Simulation summary

* SbScSr (#129), point defect $\mathrm{Ti_{Sc}}$, 1 of 8 replaced: DFT (PBEsol) near-Fermi-level density of states (DOS, window half-width ≈ 0.4 eV) 1.032 states/eV per atom
* Au$_{12}$InPd$_3$ (#123), neutral point defect $\mathrm{In_{Pd}}$ (site 1 of 2), 32-atom cell, μ$_i$ = μ$_i$(pure element): r2SCAN+SOC (remark: doubtful: it includes the strain energy of another functional's geometry) E$_{form}$ -0.11 eV
* Ag$_2$In$_3$Sn$_2$ (#12): DFT (PBEsol) ΔE$_f$ 0.03 eV atom⁻¹
* CaGeZn (#194), (11$\bar{2}$0) facet, film 6.4 angstroms in thickness: DFT (PBEsol) E$_{surf}$ 1.20 J m⁻²
* AuCsPRb (#40): hybrid DFT (HSE06) bulk modulus 18 GPa
* HgK$_2$Te$_2$ (#12), (010) facet, film 3.5 angstroms in thickness: DFT (PBEsol) electron affinity χ 2.70 eV
* CuNbSe$_2$ (#186): DFT (r2SCAN) calculated E$_g$ 0.00 eV
* Ca2BiF (P21/c): DFT (PBEsol) atomic volume 25.7 Å³/atom